WIrZn (space group P4/nmm) / r²SCAN / volume 14.5 Å³ per atom
Li3V(PO4)2 (space group P-1) / r2SCAN+U / net magnetic moment 0.00 μB per atom
La2Cu2Au3 (space group Cmcm) / r²SCAN / width of hyperbolic range 0.00 eV / mean interband ε2 from 800 to 2500 nm 44
Rb5US6 (space group C2/m) / r2SCAN+rVV10 / net magnetic moment 0.08 μB per atom